DLPNO-CCSD(T)/CBS//B3LYP-D4 plus ωB97M-V/SMD solvation predicts that the aqueous cleavage of the Si-H bond of Si(SiH3)(OH)2-H (a cluster model of silicon) by HF (3 further explicit waters, etchant at 1 mol/L, associative path) (remark: this method missed its lab check; the change with temperature is unreliable) has a log10(k_Eyring/s⁻¹) per bond at 80 °C with 1 mol/L etchant of 0.7. DLPNO-CCSD(T)/CBS//B3LYP-D4 plus ωB97M-V/SMD solvation predicts that the aqueous cleavage of the Si-H bond of Si(SiH3)(NH2)(OH)-H (a cluster model of silicon with nitrogen) by water (+3 explicit H2O, pure H2O, associative) (remark: this method missed its lab check; the change with temperature is unreliable; probably overstates the barrier, as another protonated group would leave first) has a log₁₀(k_TST/s⁻¹) per bond (pure H₂O, 80 °C) of -2.1 and a log₁₀(k_TST/s⁻¹) per bond (pure H₂O, 160 °C) of -0.9. DLPNO-CCSD(T)/CBS//B3LYP-D4 plus ωB97M-V/SMD solvation gives the aqueous cleavage of the Si-C bond of SiF3-CH3 (a cluster model of a low-k organosilicate) by HF (4 further explicit waters, etchant at 1 mol/L, associative path) (remark: this method missed its lab check; the change with temperature is unreliable) a log10(k_Eyring/s⁻¹) per bond at 80 °C with 1 mol/L etchant of -10.7. ωB97M-V/C-PCM//B3LYP-D4 predicts that the combined attack of HF and H3O⁺ on an Y(OH)2(H2O)-OY(OH)2(H2O) cluster representing Y2O3 with Y–O bond rupture in aqueous medium (via initial addition of the incoming ligand to the metal, 1 M etchant as a preformed complex, 3 added explicit waters) (remark: this method missed its lab check; the change with temperature is unreliable; rough, as its top isn't a saddle; the metal has fewer neighbors than in many solids, so may react far more easily than its film; the metal may hold too few waters; ωB97M-V's barriers on metals are below measured ones; forms with a further bridge, which can be much lower, were left out) has a decadic logarithm of the Eyring–Polanyi rate per bond in s⁻¹ at 80 °C with the pre-formed etchant complex at 1 mol dm⁻³ of 2.6. PBE0-D3(BJ)/SMD//B3LYP-D4 gives the aqueous oxidation of the Si-H bond of Si(BH3⁻)(SiH3)(OH)-H (a cluster model of silicon with boron) by peracetic acid (one-step oxidation, [etchant] = 1 M, 3 extra explicit H2O) (remark: this method missed its lab check; the change with temperature is unreliable; B3LYP-D4 and ωB97M-V disagree, so the saddle may be misplaced) a log10(k_Eyring/s⁻¹) per bond at 80 °C with 1 mol/L etchant of -0.6. LC-ωPBE-D3(BJ)/SMD//B3LYP-D4 gives the acid hydrolysis reaction [PH(O)2–F]⁻(aq) + H3O⁺(aq) (P–F cleavage) (associative pathway, 3 additional explicit waters, etchant concentration 1 mol/L) (remark: this method missed its lab check; the change with temperature is unreliable; probably too high, as the hydronium must stay beside the bond) a log10(k_Eyring/s⁻¹) per bond at 80 °C with 1 mol/L etchant of -1.8 and a log10(k_Eyring/s⁻¹) per bond at 160 °C with 1 mol/L etchant of -0.9. LC-ωPBE-D3(BJ)/SMD//B3LYP-D4 predicts that Si–Si bond cleavage by aqueous HF2⁻ at the (100)-like Si(OH)F-Si edge site of the H-terminated Si10 cage cluster (associative pathway, 3 additional explicit waters, etchant concentration 1 mol/L) (remark: this method missed its lab check; the change with temperature is unreliable) has a log10(k_Eyring/s⁻¹) per bond at 80 °C with 1 mol/L etchant of 2.7. PBE0-D3(BJ)/SMD//B3LYP-D4 gives the rupture of the Si–N linkage upon OH⁻ attack on Si(NHSiH3)3–NH2 (a molecular model of silicon nitride) in aqueous media (associative pathway, 3 additional explicit waters, etchant concentration 1 mol/L) (remark: this method missed its lab check; the change with temperature is unreliable; ωB97M-V's Si-N barriers are far below those from measured etch rates) a log10(k_Eyring/s⁻¹) per bond at 80 °C with 1 mol/L etchant of 2.7.